Within r²SCAN+rVV10, PSe (P21/c) is found to have a vibrational free energy (50 K) of 39 meV/atom, a vibrational free energy (100 K) of 34 meV/atom, a vibrational free energy (200 K) of 14 meV/atom, a vibrational free energy (298 K) of -15 meV/atom, a vibrational free energy (600 K) of -146 meV/atom and a vibrational free energy (1000 K) of -378 meV/atom.
Within r²SCAN, BaLu2O4 (Cmcm) is found to have a vibrational free energy (50 K) of 50 meV/atom, a vibrational free energy (100 K) of 47 meV/atom, a vibrational free energy (200 K) of 34 meV/atom, a vibrational free energy (298 K) of 12 meV/atom, a vibrational free energy (600 K) of -95 meV/atom and a vibrational free energy (1000 K) of -293 meV/atom.
CrSO4·3H2O (Cc) was studied in r²SCAN+U, where its vibrational free energy (50 K) equals 177 meV/atom, its vibrational free energy (100 K) equals 175 meV/atom, its vibrational free energy (200 K) equals 168 meV/atom, its vibrational free energy (298 K) equals 156 meV/atom, its vibrational free energy (600 K) equals 95 meV/atom and its vibrational free energy (1000 K) equals -29 meV/atom.
Within r²SCAN, Cu2InO4 (I41/a) is found to have a vibrational free energy (50 K) of 65 meV/atom, a vibrational free energy (100 K) of 64 meV/atom, a vibrational free energy (200 K) of 55 meV/atom, a vibrational free energy (298 K) of 39 meV/atom, a vibrational free energy (600 K) of -46 meV/atom and a vibrational free energy (1000 K) of -215 meV/atom.
TbNi4Si (Cmmm) was studied in r²SCAN, where its vibrational free energy (50 K) equals 37 meV/atom, its vibrational free energy (100 K) equals 34 meV/atom, its vibrational free energy (200 K) equals 18 meV/atom, its vibrational free energy (298 K) equals -8 meV/atom, its vibrational free energy (600 K) equals -130 meV/atom and its vibrational free energy (1000 K) equals -350 meV/atom.
Within r²SCAN, LaCu2O4 (C2/c) is found to have a vibrational free energy (50 K) of 60 meV/atom, a vibrational free energy (100 K) of 59 meV/atom, a vibrational free energy (200 K) of 49 meV/atom, a vibrational free energy (298 K) of 32 meV/atom, a vibrational free energy (600 K) of -59 meV/atom and a vibrational free energy (1000 K) of -236 meV/atom.
α-Ni2P2O7 (P21/c) was studied in r²SCAN+U, where its vibrational free energy (50 K) equals 93 meV/atom, its vibrational free energy (100 K) equals 92 meV/atom, its vibrational free energy (200 K) equals 85 meV/atom, its vibrational free energy (298 K) equals 72 meV/atom, its vibrational free energy (600 K) equals 1 meV/atom and its vibrational free energy (1000 K) equals -144 meV/atom.
Within r²SCAN, Na3AgO2 (Ibam) is found to have a vibrational free energy (50 K) of 44 meV/atom, a vibrational free energy (100 K) of 41 meV/atom, a vibrational free energy (200 K) of 28 meV/atom, a vibrational free energy (298 K) of 5 meV/atom, a vibrational free energy (600 K) of -106 meV/atom and a vibrational free energy (1000 K) of -311 meV/atom.
Within r²SCAN, ZnCO3 (Pnma) is found to have a vibrational free energy (50 K) of 102 meV/atom, a vibrational free energy (100 K) of 101 meV/atom, a vibrational free energy (200 K) of 93 meV/atom, a vibrational free energy (298 K) of 79 meV/atom, a vibrational free energy (600 K) of 5 meV/atom and a vibrational free energy (1000 K) of -143 meV/atom.
Within r²SCAN+rVV10, Ga2TeSeS (Cc) is found to have a vibrational free energy (50 K) of 30 meV/atom, a vibrational free energy (100 K) of 26 meV/atom, a vibrational free energy (200 K) of 4 meV/atom, a vibrational free energy (298 K) of -28 meV/atom, a vibrational free energy (600 K) of -169 meV/atom and a vibrational free energy (1000 K) of -416 meV/atom.
SnGe2Se3 (P3m1) was studied in r²SCAN+rVV10, where its vibrational free energy (50 K) equals 19 meV/atom, its vibrational free energy (100 K) equals 13 meV/atom, its vibrational free energy (200 K) equals -15 meV/atom, its vibrational free energy (298 K) equals -54 meV/atom, its vibrational free energy (600 K) equals -218 meV/atom and its vibrational free energy (1000 K) equals -496 meV/atom.
spinel MgIn2S4 was studied in r²SCAN, where its vibrational free energy (50 K) equals 38 meV/atom, its vibrational free energy (100 K) equals 35 meV/atom, its vibrational free energy (200 K) equals 19 meV/atom, its vibrational free energy (298 K) equals -7 meV/atom, its vibrational free energy (600 K) equals -128 meV/atom and its vibrational free energy (1000 K) equals -348 meV/atom.
Within r²SCAN+rVV10, gibbsite (Al(OH)3) is found to have a vibrational free energy (50 K) of 186 meV/atom, a vibrational free energy (100 K) of 186 meV/atom, a vibrational free energy (200 K) of 182 meV/atom, a vibrational free energy (298 K) of 175 meV/atom, a vibrational free energy (600 K) of 129 meV/atom and a vibrational free energy (1000 K) of 25 meV/atom.
NaHoSe2 (R-3m) was studied in r²SCAN+rVV10, where its vibrational free energy (50 K) equals 24 meV/atom, its vibrational free energy (100 K) equals 19 meV/atom, its vibrational free energy (200 K) equals -4 meV/atom, its vibrational free energy (298 K) equals -38 meV/atom, its vibrational free energy (600 K) equals -187 meV/atom and its vibrational free energy (1000 K) equals -445 meV/atom.
Within r²SCAN, CdGa4As4S (R3m) is found to have a vibrational free energy (50 K) of 33 meV/atom, a vibrational free energy (100 K) of 29 meV/atom, a vibrational free energy (200 K) of 10 meV/atom, a vibrational free energy (298 K) of -20 meV/atom, a vibrational free energy (600 K) of -153 meV/atom and a vibrational free energy (1000 K) of -389 meV/atom.
K3VO(CO3)(O2)2 (Cm) was studied in r²SCAN, where its vibrational free energy (50 K) equals 76 meV/atom, its vibrational free energy (100 K) equals 74 meV/atom, its vibrational free energy (200 K) equals 61 meV/atom, its vibrational free energy (298 K) equals 41 meV/atom, its vibrational free energy (600 K) equals -56 meV/atom and its vibrational free energy (1000 K) equals -237 meV/atom.
Within r²SCAN, CaPdIn (Pnma) is found to have a vibrational free energy (50 K) of 22 meV/atom, a vibrational free energy (100 K) of 16 meV/atom, a vibrational free energy (200 K) of -9 meV/atom, a vibrational free energy (298 K) of -46 meV/atom, a vibrational free energy (600 K) of -204 meV/atom and a vibrational free energy (1000 K) of -472 meV/atom.
Fe2Se3S (Pm) was studied in r²SCAN, where its vibrational free energy (50 K) equals 45 meV/atom, its vibrational free energy (100 K) equals 43 meV/atom, its vibrational free energy (200 K) equals 33 meV/atom, its vibrational free energy (298 K) equals 12 meV/atom, its vibrational free energy (600 K) equals -91 meV/atom and its vibrational free energy (1000 K) equals -286 meV/atom.
Ge2S3 (Pnma) was studied in r²SCAN+rVV10, where its vibrational free energy (50 K) equals 39 meV/atom, its vibrational free energy (100 K) equals 35 meV/atom, its vibrational free energy (200 K) equals 19 meV/atom, its vibrational free energy (298 K) equals -7 meV/atom, its vibrational free energy (600 K) equals -128 meV/atom and its vibrational free energy (1000 K) equals -347 meV/atom.
Na2HgO2 (I4/mmm) was studied in r²SCAN, where its vibrational free energy (50 K) equals 45 meV/atom, its vibrational free energy (100 K) equals 42 meV/atom, its vibrational free energy (200 K) equals 26 meV/atom, its vibrational free energy (298 K) equals 1 meV/atom, its vibrational free energy (600 K) equals -116 meV/atom and its vibrational free energy (1000 K) equals -329 meV/atom.
Within r²SCAN+rVV10, Ta3SBr7 (Cm) is found to have a vibrational free energy (50 K) of 29 meV/atom, a vibrational free energy (100 K) of 25 meV/atom, a vibrational free energy (200 K) of 4 meV/atom, a vibrational free energy (298 K) of -28 meV/atom, a vibrational free energy (600 K) of -169 meV/atom and a vibrational free energy (1000 K) of -415 meV/atom.
Within r²SCAN, alpha-Li5GaO4 is found to have a vibrational free energy (50 K) of 77 meV/atom, a vibrational free energy (100 K) of 76 meV/atom, a vibrational free energy (200 K) of 71 meV/atom, a vibrational free energy (298 K) of 60 meV/atom, a vibrational free energy (600 K) of -9 meV/atom and a vibrational free energy (1000 K) of -154 meV/atom.
Within r²SCAN, B2 FeRh is found to have a vibrational free energy (50 K) of 33 meV/atom, a vibrational free energy (100 K) of 31 meV/atom, a vibrational free energy (200 K) of 15 meV/atom, a vibrational free energy (298 K) of -12 meV/atom, a vibrational free energy (600 K) of -137 meV/atom and a vibrational free energy (1000 K) of -361 meV/atom.
Within r²SCAN, Ag2As2O7 (Fd-3m) is found to have a vibrational free energy (50 K) of 67 meV/atom, a vibrational free energy (100 K) of 66 meV/atom, a vibrational free energy (200 K) of 57 meV/atom, a vibrational free energy (298 K) of 41 meV/atom, a vibrational free energy (600 K) of -43 meV/atom and a vibrational free energy (1000 K) of -210 meV/atom.